formula & symmetry & case & functional & remark & surface energy per unit area [J m⁻²] \\
\hline
BaZn2O3 & Cmc21 & (100) surface & r²SCAN+rVV10 & - & 1.00 \\
monoclinic Cd$_2$Ge$_2$As$_3$P & C2 & (30$\bar{1}$)-oriented surface & DFT (r2SCAN) & - & 0.62 \\
tetragonal W$_4$ZrO$_{12}$ & I4/mmm & (301)-oriented surface & r²SCAN+rVV10 & - & 1.20 \\
GaMo4Te4Se4 & F-43m & (511) surface & DFT (r2SCAN) & - & 0.46 \\
cubic Nb$_4$Sr$_3$O$_{12}$ & Im$\bar{3}$m & (310)-oriented surface & DFT (r2SCAN) & - & 1.31 \\
orthorhombic ZnSiAsP & I2$_1$2$_1$2$_1$ & (102)-oriented surface & DFT (r2SCAN) & - & 0.89 \\
monoclinic NbZr$_5$C$_6$ & C2/m & (131)-oriented surface & DFT (r2SCAN) & - & 1.62 \\
B11 AgZr & P4/nmm & (001)-oriented surface & DFT (r2SCAN) & - & 1.30 \\
Fe6Co & R-3m & (10-11) surface & DFT (r2SCAN) & - & 2.77 \\
monoclinic Hf$_5$O$_2$ & C2/c & (22$\bar{1}$)-oriented surface & DFT (r2SCAN) & - & 1.95 \\
CuAu-ordered GaInP$_2$ & P$\bar{4}$m2 & (210)-oriented surface & DFT (r2SCAN) & - & 0.92 \\
ZrMnFe & Amm2 & (010) surface & DFT (r2SCAN) & - & 2.20 \\
orthorhombic Au$_5$Mn & Pmmn & (010)-oriented surface & DFT (r2SCAN) & - & 1.09 \\
CaNdCoO4 & I4mm & (110) surface, no spin & r²SCAN+U & - & 1.39 \\
hexagonal Ni$_6$GeSb & P$\bar{6}$m2 & (10$\bar{1}$0)-oriented surface, without spin polarization & DFT (r2SCAN) & - & 1.37 \\
monoclinic La$_2$N$_2$S & C2/c & (31$\bar{1}$)-oriented surface & DFT (r2SCAN) & - & 0.67 \\
monoclinic Pd$_5$Se$_2$ & C2/c & (100)-oriented surface & DFT (r2SCAN) & - & 0.64 \\
Fe5Ir & Cmmm & (111) surface & DFT (r2SCAN) & - & 2.58 \\
monoclinic SbTeSe$_3$ & P2$_1$/m & (011)-oriented surface & r²SCAN+rVV10 & perhaps lowered by a distortion & 0.18 \\
orthorhombic Ni$_5$SrAs$_3$ & Cmcm & (113)-oriented surface, without spin polarization & DFT (r2SCAN) & - & 1.17 \\
monoclinic NbBa$_2$TlO$_6$ & C2/m & (31$\bar{1}$)-oriented surface & DFT (r2SCAN) & - & 1.01 \\
tetragonal RbLaSiC$_4$N$_8$ & I$\bar{4}$ & (001)-oriented surface & r²SCAN+rVV10 & - & 0.41 \\
cubic Bi$_4$Au$_3$Sm$_3$ & I$\bar{4}$3d & (110)-oriented surface & DFT (r2SCAN) & may be polar & 0.86 \\
Rh6In2Si & Fm-3m & (111) surface & DFT (r2SCAN) & - & 1.67 \\